First-principles data

Formula	Symmetry	System	Functional	Result
ZrHg2Sb	I-4m2	-2.4% biaxial strain in the (001) plane, other dimensions held	r2SCAN	electronic density of states near the Fermi level (within about 0.2 eV) 0.441 states/eV per atom; Fermi velocity averaged over the Fermi surface 4.921 10⁵ m/s; energy relative to the unstrained structure 18.44 meV/atom; direction-averaged in-plane stress σip (positive for tension) -5.920 GPa
Ir2AgZn5	I4/mmm	-	LDA	electronic density of states near the Fermi level (within about 0.2 eV) 0.379 states/eV per atom
IrPt	R-3m	-	rev-vdW-DF2	electronic density of states near the Fermi level (within about 0.2 eV) 1.306 states/eV per atom; Fermi velocity averaged over the Fermi surface 4.942 10⁵ m/s
Ti6AlSnC2	Fm-3m	-	WC	electronic density of states near the Fermi level (within about 0.2 eV) 0.726 states/eV per atom